Computed values

formula; system; functional; remark; result
Si(100)-(2×1), with one Br on each dimer atom; etch step (*Si)2(*SiBr)SiBr + H(g) → Si-H-Si, with the radical bridging the two atoms whose bond has parted (H• breaking the Si-Si back bond), 1.18 nm² cell; rev-vdW-DF2//r2SCAN+rVV10; "r2SCAN+rVV10 missed its lab check on barriers; semilocal DFT tends to lower or remove radicals' barriers; the saddle covers only a later part of the step"; "activation energy from the initial state 0.19 eV; E_TS relative to the separated reactants -0.67 eV"
single-silanol-terminated (101) surface of α-cristobalite SiO2 with a hydroxyl density of 4.9 nm⁻²; "etch step (*O)2(*S)SiF + HCl(g) → (*O)2SiClF + *SH (HCl breaking the Si-S back bond; S in place of one of the site's O neighbours), 1.63 nm² supercell"; r2SCAN+rVV10; this method missed its lab check on barriers; "forward barrier from the adsorbed state 1.25 eV; E_TS (relative to separated reactants) 0.94 eV; back-reaction barrier 0.36 eV; overall forward barrier (maximum energy rise between any two states in reaction order) 1.25 eV"